First-principles data

Q: What does PET-OMAD-S (machine-learned potential) give for HgZnSSe in R3m?
A: The shear modulus (Hill average) is 20.03 GPa, the Young's modulus (Hill average) is 53.99 GPa, the elastic constant C11 is 85.85 GPa, the elastic constant C12 is 41.72 GPa, the elastic constant C13 is 42.31 GPa and the elastic constant C33 is 110.5 GPa.

Task: estimate the MACE-MPA-0 (machine-learned potential) result for tetragonal Mn<sub>2</sub>La<sub>2</sub>O<sub>3</sub>Te<sub>2</sub> in #139 ((100) in-plane biaxial strain of -2.4%, no out-of-plane cell relaxation).
Answer: energy relative to the unstrained cell 14.21 meV/atom and mean in-plane stress, positive in tension -4.955 GPa

Q: What does PBEsol give for monoclinic SnHgLi<sub>2</sub>SeTe<sub>3</sub> in #8 ([010] axis strained uniaxially by +1.6%)?
A: The energy relative to the unstrained cell is 0.899 meV/atom and the uniaxial stress, positive in tension is 0.594 GPa.

Q: What does vdW-DF-cx give for monoclinic SnHfSe<sub>4</sub> in #10?
A: The density of states within about 0.4 eV of the Fermi level is 0.279 states/eV per atom.

Q: What does r²SCAN give for rhombohedral CuGeAsS in #160?
A: The lowest optical phonon at the zone centre (negative if imaginary) is 66.33 cm⁻¹, the mean lattice thermal conductivity at 300 K is 14.55 W/(m K), the lattice thermal conductivity across the c axis at 300 K is 15.27 W/(m K) and the mean lattice thermal conductivity at 300 K with a single isotope of each element is 14.81 W/(m K).

Task: estimate the vdW-DF-cx result for tetragonal SrSeO<sub>4</sub> in #88 ((001) in-plane biaxial strain of -2.25%, no out-of-plane cell relaxation).
Answer: theoretical band gap 3.00 eV

Task: estimate the r²SCAN result for tetragonal Pt<sub>3</sub>TaMg<sub>2</sub> in #123.
Answer: volume 15.7 Å³/atom

Q: What does HSE06 give for MgZnSSe in Pmm2?
A: The theoretical smallest direct gap is 3.181 eV.

Task: estimate the rVV10 result for monoclinic Sn<sub>5</sub>GeSi<sub>3</sub>C in #8 (-1.5% equibiaxial strain in (001)).
Answer: density of states within about 0.2 eV of the Fermi level 0.064 states/eV per atom

Task: estimate the HSE06 result for trigonal RuNb<sub>2</sub>TiN<sub>4</sub> in #164.
Answer: theoretical band gap 0.00 eV

Task: estimate the PBEsol result for trigonal Fr<sub>3</sub>HF<sub>2</sub> in #164.
Answer: volume 29.5 Å³/atom

Task: estimate the r²SCAN result for Nb6ReAl in Pm-3.
Answer: electron-phonon coupling constant λ 0.389 and electrons' mean free path at 300 K 4.711 nm